Calculated properties

Formula  System  Functional  Remark  log10 of the ratio of the uptake rate on W(110) to that on SiO₂ at 150 °C
bare W(110) versus amorphous SiO2 with 4.1 OH per nm²  initial uptake of HfCl4 after the inhibitor CF3COOH (100 Pa; a full layer wherever it stays), precursor at 10 Pa  transition-state theory on optB88-vdW//r2SCAN+rVV10 (no better than guessing on published processes)  r2SCAN+rVV10 missed its lab check on sticking probabilities; first steps on ideal surfaces, not a film's selectivity; one patch of a glass that a learned potential made; the slab has a lower form; this approach missed its lab check on selectivity; uptake on W(110) is rough  -0.8